tetragonal O3PbTi in P4mm, no. 99 by PET-MAD-S 1.6 (machine-learned potential) -> lowest q = 0 optical phonon frequency ν_opt (minus sign if imaginary) 94.28 1/cm
nickeline (AsNi), (0001) plane strained biaxially by -2.4%, remaining dimensions unchanged by DFT-PBE -> lowest q = 0 optical phonon frequency ν_opt (minus sign if imaginary) 135.7 1/cm
Cs2N2OZn3 in P6/mmm, no. 191 by MACE-MPA-0+D3(BJ) (machine-learned potential) -> lowest q = 0 optical phonon frequency ν_opt (minus sign if imaginary) -130.9 1/cm
STeW in P-3m1, no. 164, -2.25% (0001) biaxial strain by DFT (LDA) -> lowest q = 0 optical phonon frequency ν_opt (minus sign if imaginary) 29.39 1/cm
Al2Ca in Fd-3m, no. 227, in the BaAl2 lattice by DFT-PBEsol -> lowest q = 0 optical phonon frequency ν_opt (minus sign if imaginary) 140.6 1/cm
Br6Cs2HfV in P-3m1, no. 164 by RPBE (remark: doubtful) -> lowest q = 0 optical phonon frequency ν_opt (minus sign if imaginary) 20.82 1/cm
Co7Cu in P4/mmm, no. 123 by EAM (force field) -> lowest q = 0 optical phonon frequency ν_opt (minus sign if imaginary) 74.79 1/cm
InPS4 in I-4, no. 82, uniaxially strained by +3% along [100] by DFT-PBE -> lowest q = 0 optical phonon frequency ν_opt (minus sign if imaginary) 74.45 1/cm, orientationally averaged electronic relative permittivity εr,∞ 5.275, long-wavelength index of refraction (isotropic average) 2.297; vs measured: unstrained InPS4 (I-4): refractive index 2.3495 (at 643.8 nm, in the basal plane)
Hf2GeSiO8 in Cmm2 by DFT-PBEsol -> lowest q = 0 optical phonon frequency ν_opt (minus sign if imaginary) 67.27 1/cm
YPtBi in F-43m, -3% biaxial strain in the (111) plane by PET-OMat-S (machine-learned potential) -> lowest q = 0 optical phonon frequency ν_opt (minus sign if imaginary) 106.4 1/cm
HgMnTe2 in P-4m2, no. 115 by PET-OMat-S (machine-learned potential) (remark: not the ground state) -> lowest q = 0 optical phonon frequency ν_opt (minus sign if imaginary) 30.03 1/cm
In2AlNAs2 in I-4m2 by DFT-PBE -> lowest q = 0 optical phonon frequency ν_opt (minus sign if imaginary) 64.92 1/cm